At the PBE level, rhombohedral AuSiP in R3m shows a ρ of 6.85 g/cm3, an energy relative to competing phases of -107 meV/atom and an atomisation energy per atom of 3.92 eV per atom.
Experimentally, Mn3Cu2O8 (C2/m) has a density of 5.23 g/cm³ (monoclinic, single crystal, directly measured density, not X-ray). At the r²SCAN level, monoclinic Mn3Cu2O8 in C2/m shows a ρ of 5.37 g/cm3, an energy relative to competing phases of 31 meV/atom and an atomisation energy per atom of 4.69 eV per atom.
At the r²SCAN level, monoclinic Os2CoV3Ta2 in Pm shows a ρ of 13.77 g/cm3, an energy relative to competing phases of 118 meV/atom, an atomisation energy per atom of 6.59 eV per atom and a density of states at the Fermi level of 0.67 per eV per atom.
Experimentally, PtO2 (P-3m1) has a density of 10.2 g/cm³. At the r2SCAN+rVV10 level, tetragonal PtO2 in I41/amd (no spin) shows a ρ of 10.16 g/cm3, an atomisation energy per atom of 4.28 eV per atom and a density of states at the Fermi level of 0.325 per eV per atom.